First-principles data

Within DFT (PBEsol), FeGaO4 (space group P21/c, No. 14) (remark: not the ground state) is found to have a formation energy from the elements of -1.39 eV per atom. NbWMoS6 (space group P3m1, No. 156) was studied in MS-B86bl (remark: doubtful: it includes the strain energy of another functional's geometry), where its formation energy from the elements equals -0.78 eV per atom.